rev-vdW-DF2 run on adlayer of tmm on Al/Ru-terminated RuAl(110), 1.01 nm² cell, tmm: trimethylenemethane finished: work function (3.9 per nm²) = 4.17 eV, mean Bader charge per adsorbate (3.9 per nm²) = -0.63 e
r2SCAN+rVV10//rev-vdW-DF2 run on surface step NH3* + I* → NH2* + HI* on the Al/Sc-terminated (111) face of Al3Sc (remark: not checked against measurements) finished: reaction energy (each species adsorbed separately) = 1.49 eV
r2SCAN+rVV10//rev-vdW-DF2 run on reaction Al(Me-amd)* → Al* + Me-amd* on Al-terminated θ-CuAl2(001) precovered with 10.9 Al per nm², 1.46 nm² cell, Me-amd: N,N'-dimethylacetamidinate (remark: the same calculation in rev-vdW-DF2 missed its lab check on clean surfaces' barriers; an adsorbed state may be short-lived; the saddle has no imaginary mode on a rigid slab; the surface itself rearranges) finished: reverse activation barrier from the separately adsorbed products = 0.66 eV
LAK with a full core hole on r2SCAN geometries run on a-Ga2O3, O atom (neighbours Ga at 1.85 Å (which has 5 O), Ga at 1.94 Å (5 O), Ga at 2.00 Å (5 O)), non-defective cell, melt-quench realization 3, spectrum broadened by 1 eV, photon energies calibrated using the experimental ZnO peak (remark: not checked against measurements; a learned potential made the glass) finished: peak cross-section of the O K-edge absorption (1st of 2 peaks) = 1.38 Mb, peak cross-section of the O K-edge absorption (2nd of 2 peaks) = 0.83 Mb
HSE06 on r2SCAN geometries run on amorphous In-Zn oxide (In:Zn = 1:3), O atom (bonded to 1 In and 3 Zn; 2.75 Å from the defect) at an O vacancy holding two H (charge 0; as two H on metals; the missing O was bonded to 1 In and 3 Zn; nearest metals Zn at 1.9 Å, Zn at 2.1 Å, Zn at 2.2 Å, In at 2.3 Å and Zn at 3.0 Å) (remark: such values missed their lab check; a learned potential made the glass) finished: quadrupole coupling C_Q of ¹⁷O = 3.00 MHz
scalar-relativistic r2SCAN run on As + Os system (two neutral atoms in free space), lowest-energy state found, with respect to the isolated atoms (remark: not checked against measurements) finished: interaction energy (0.35 Å apart) = 8610.2 eV, interaction energy (0.4 Å apart) = 5875.2 eV, interaction energy (0.45 Å apart) = 4141.4 eV, interaction energy (0.5 Å apart) = 2970.6 eV, interaction energy (0.6 Å apart) = 1551.4 eV, interaction energy (0.7 Å apart) = 858.0 eV
PBE0-D3(BJ) run on gas-phase reaction Hf(NHEt)(NMe2)3 → Hf(NH2)(NMe2)3 + C2H4 finished: magnitude of the transition state's imaginary frequency = 1069 cm-1, C-H distance in the transition state (breaking bond) = 1.708 Å, N-C distance in the transition state (breaking bond) = 1.546 Å, N-H distance in the transition state (forming bond) = 1.153 Å
LAK on r2SCAN geometries run on non-crystalline In–Ga–Zn oxide with [In]:[Ga]:[Zn] = 3:1:1, O atom (bonded to 4 In; 3.43 Å from the defect) at interstitial H (charge -1; as H on metal; nearest metals In at 1.9 Å, In at 2.1 Å, In at 2.9 Å, In at 3.2 Å and In at 3.7 Å) (remark: such values missed their lab check; a learned potential made the glass; usually not the lowest form at this charge; includes a lasting rearrangement of the glass) finished: quadrupole coupling C_Q of ¹⁷O = -2.81 MHz
HSE06 on r2SCAN geometries run on non-crystalline In–Ga–Zn oxide with [In]:[Ga]:[Zn] = 5:1:3, In atom (bonded to 5 O; 3.90 Å from the defect) at an O vacancy (charge +2; the missing O was bonded to 2 In and 1 Zn; nearest metals Zn at 2.2 Å, In at 2.3 Å, In at 2.7 Å, Zn at 3.2 Å and In at 3.3 Å) (remark: such values missed their lab check, which had only other elements; a learned potential made the glass) finished: quadrupole coupling C_Q of ¹¹⁵In = -178 MHz
DD-r2SCAN + one-dimensional multiphonon theory with HSE06 coupling run on InGaZnO4 (space group P2/m), N on O's site, with its cations ordered, on the O site with 2 Ga + 2 Zn neighbours at a mean 2.03 Å, net spin 1 μB at charge 0 and 0 μB at charge -1 (remark: other routes probably dominate; near or past the s-wave limit, so it only shows fast capture; depends on where the coupling is taken; such values missed their lab check badly, and real capture can be far faster) finished: direct multiphonon capture cross-section at 300 K (hole capture at charge -1) = 5.5e-22 cm²
RPBE//r2SCAN+rVV10 run on low-cristobalite SiO2(101) with 4.9 single silanol groups per square nanometre, reaction O-Ru(EtCp)* + H2O + H2O → O-Ru(OH)* + EtCpH + H2O (co-reactant's ligand exchange; following O-H* + Ru(EtCp)(dmpd) → O-Ru(EtCp)* + Hdmpd; the grafted Ru is bonded to one O and one OH of the surface; dmpd = 2,4-dimethylpentadienyl), 1.63 nm² slab cell (remark: r2SCAN+rVV10 missed its lab check on barriers; a lower path may exist; a spin crossing wasn't calculated; other bonds change too) finished: overall barrier (largest rise from any state to a later one, desorption included) = 2.84 eV
HSE06 on r2SCAN geometries run on cubic CdTe (cadmium telluride) (space group F-43m), Te-site O at a perfect (undissociated) screw dislocation, Burgers vector 1/2⟨110⟩, line along ⟨110⟩, core structure: shuffle set, in the middle of a six-membered ring, one defect per 18.5 Å of line (remark: not checked against measurements) finished: most stable charge state (at the core, Fermi level at mid-gap) = 0.00 e, most stable charge state (in the bulk, Fermi level at mid-gap) = 0.00 e, transition level above the bulk valence band (+2/0, at the core) = 0.31 eV
HSE06 on r2SCAN geometries run on non-crystalline In–Ga–Zn oxide with [In]:[Ga]:[Zn] = 1:1:4, Zn atom (bonded to 4 O; 1.82 Å from the defect) at an O vacancy (charge +2; the missing O was bonded to 1 Ga and 3 Zn; nearest metals Zn at 1.8 Å, Zn at 2.3 Å, Zn at 2.3 Å, Ga at 2.3 Å and Ga at 3.2 Å) (remark: such values missed their lab check; a learned potential made the glass; includes a lasting rearrangement of the glass) finished: quadrupole coupling C_Q of ⁶⁷Zn = -16.0 MHz
r2SCAN on HSE06 geometries run on 4H-silicon carbide, silicon-site boron paired with a missing carbon atom, 4H polytype, charge 0, spin 1/2, on the hexagonal site of C and the quasi-cubic site of Si, about Cs symmetry, nucleus: Si with 3 C at 1.88 Å, with the most spin finished: net spin on the atom (in its Voronoi cell) = 0.413 electrons
r2SCAN run on non-crystalline In–Ga–Zn oxide with [In]:[Ga]:[Zn] = 1:2:1, Ga atom (bonded to 4 O; 3.91 Å from the defect) at an O vacancy holding one H (charge -1; as H on metal; the missing O was bonded to 1 In and 2 Ga; nearest metals In at 1.6 Å, Ga at 1.7 Å, Ga at 2.0 Å, Zn at 3.4 Å and In at 3.8 Å) (remark: not checked against measurements; a learned potential made the glass; metals trap two of the electrons, and in HSE06 such forms are almost never as stable as charge +1; without the cell's charged background, about 0.2 eV higher per unit of positive charge; with the core hole its sign may differ) finished: initial-state Ga 1s binding-energy shift (relative to its element's mean in the defect-free film) = -0.25 eV, initial-state Ga 1s binding-energy shift (relative to the same atom without the defect) = -0.12 eV
ωB97X-D3(BJ) run on gaseous Al(PH3)⁺, singlet, cation of: (phosphine)aluminium finished: Hirshfeld charge on the Al atom = 0.64 e, Hirshfeld charge on the phosphine ligand = 0.36 e